| Formula | Space group | Case | Theory | Remark | Result |
|---|---|---|---|---|---|
| defect chalcopyrite cobalt thiogallate | - | - | r2SCAN and PBEsol+U | - | C<sub>11</sub> 73.1 GPa; C<sub>12</sub> 37.2 GPa; C<sub>13</sub> 39.2 GPa; C<sub>33</sub> 81.2 GPa; C<sub>44</sub> 43.4 GPa; C<sub>66</sub> 44.9 GPa |
| BiOSe | I4/mmm | p-type carriers | r2SCAN + spin-orbit coupling | The undoped crystal's own electrons and holes change the coefficient by 10 μV/K or more up to 10¹⁹ per cm³ at 600 K and up to 10²⁰ at 900 K, and the second set's often at heavier doping and lower temperature too. Those values, of which some even have their sign reversed, hang on the gap, and on giving electrons and holes the same relaxation time. r2SCAN usually makes a gap too narrow. HSE06 gives these bands a gap of 0.86 eV | Seebeck coefficient at 600 K and a carrier concentration of 1e+18 cm⁻³ -10 μV/K; Seebeck coefficient at 600 K and a carrier concentration of 1e+19 cm⁻³ 497 μV/K; Seebeck coefficient at 600 K and a carrier concentration of 1e+20 cm⁻³ 349 μV/K; Seebeck coefficient at 600 K and a carrier concentration of 1e+21 cm⁻³ 154 μV/K |